DFT results

PBE+D3 gives cubic indium phosphide (space group F-43m) (remark: doubtful) a one-third of the trace of the high-frequency dielectric tensor of 12.16 and a direction-averaged n(0) of 3.488. When it is measured, the electronic permittivity is 9.61 (cubic) and the refractive index is 3.29 (at 1000 nm).